Simulation summary

Formula & Symmetry & Functional & E_f [eV per atom] & experiment \\
\hline
Mn2Si(P2O7)2 & #15 & r²SCAN+U & -2.53 & - \\
Sn2Sb2Se5 & #164 & r²SCAN+rVV10 & -0.34 & Sn2Sb2Se5 (phase not stated): formation enthalpy -338.6 kJ/mol (298 K, EMF) \\
Hg2ZnS3 & #36 & r2SCAN meta-GGA & -0.46 & - \\
zinc-blende GaN & - & r2SCAN meta-GGA & -0.65 & GaN (P63mc): formation enthalpy -37.7 kcal/mol (N2 equilibrium pressure) \\
SrY2Se4 & #62 & r²SCAN+rVV10 & -2.28 & - \\
Ba3FeTa2O9 & C2/m & r²SCAN+U & -3.18 & - \\
BaNi2P4 & #71 & r2SCAN meta-GGA & -0.76 & - \\
monoclinic SrCrO4 & - & r2SCAN meta-GGA & -2.55 & formation enthalpy -1435 kJ/mol (monoclinic) \\
cubic perovskite RbCoF3 & - & r²SCAN+U & -2.68 & - \\
Y2TeSe2 & #71 & r²SCAN+rVV10 & -2.01 & - \\
CsBO2 & #167 & r2SCAN meta-GGA & -2.43 & formation enthalpy -972 kJ/mol (298 K) \\
BaSmCuS3 & #63 & r2SCAN meta-GGA & -1.97 & - \\
LiBa2AlS4 & P21/m & r²SCAN+rVV10 & -2.01 & - \\
AgPF6 & #225 & r2SCAN meta-GGA & -2.42 & - \\
GaSiO3 & #162 & r2SCAN meta-GGA & -2.46 & - \\
Hf2S & #194 & r2SCAN meta-GGA & -1.17 & - \\
Ca2NCl & #166 & r2SCAN meta-GGA & -1.83 & - \\
MnSiF6 & #148 & r²SCAN+U & -3.29 & - \\
NaLaCdF6 & P3 & r2SCAN meta-GGA & -3.48 & - \\
Hf2MoO6 & #2 & r²SCAN+U & -3.21 & - \\
Cu2ZnGeTe2S2 & #5 & r2SCAN meta-GGA & -0.36 & - \\
La8Cu3O16 & P1 & r2SCAN meta-GGA & -2.91 & - \\
PaAs & Fm-3m & r2SCAN meta-GGA & -1.21 & - \\
KNdW2O8 & #12 & r2SCAN meta-GGA & -2.75 & - \\
KBaPO4 & #62 & r2SCAN meta-GGA & -2.90 & - \\
NiSO4·H2O & #15 & r²SCAN+U & -1.42 & - \\
BaCl2·H2O & #62 & r2SCAN meta-GGA & -2.00 & formation enthalpy -1165.6 kJ/mol for BaCl2(H2O)1, or -2.0134 eV/atom (298 K) \\
NdBi2O4I & #123 & r2SCAN meta-GGA & -2.04 & - \\
TlGaSe2 & I4/mcm & r²SCAN+rVV10 & -0.67 & - \\
elpasolite Rb2NaAlF6 & - & r2SCAN meta-GGA & -3.46 & - \\
Hg2CdTe2S & #36 & r²SCAN+rVV10 & -0.31 & - \\
Sr5As3H & #193 & r²SCAN+rVV10 & -1.28 & - \\